* C₂₂H₁₂Se₄ (P1̄): vdW-DF2 E_f -0.04 eV per atom
* In-Sn-Bi compound InSnBi (Pnma): AM05 (remark: doubtful: it includes the strain energy of another functional's geometry) E_f 0.04 eV per atom
* spinel MgV₂O₄: PBEsol (remark: not the ground state) E_f -2.48 eV per atom
* tantalum copper telluride TaCuTe₂ (P2₁/m): PET-OMat-S (machine-learned potential) E_f -0.24 eV per atom
* Ta-W-Mo compound Ta₃W₂Mo₄ (P3̄m1): PBEsol E_f -0.13 eV per atom
* RbKP6 (P4/nbm): PET-MAD-S 1.6 (machine-learned potential) E_f 0.05 eV per atom
* Rh2Co3 (I4/mmm): MACE-MPA-0 (machine-learned potential) E_f 0.06 eV per atom
* V-Co compound V₇Co (Im3̄m): HSE06 E_f -0.02 eV per atom
* copper manganese hafnium sulfide Cu₂MnHfS₄ (Fmm2): PBEsol E_f -0.74 eV per atom
* magnesium zinc telluride MgZn₂Te₃ (Cc): PBEsol E_f -0.53 eV per atom
* silver bismuth sulfide AgBiS₂ (R3̄m): PBEsol E_f -0.26 eV per atom; vs experiment: AgBiS2 (phase not stated): formation enthalpy -118.6 kJ/mol (298 K, EMF)
* palladium silver boride Pd₆Ag₂B (Fm3̄m): mBEEF E_f -0.20 eV per atom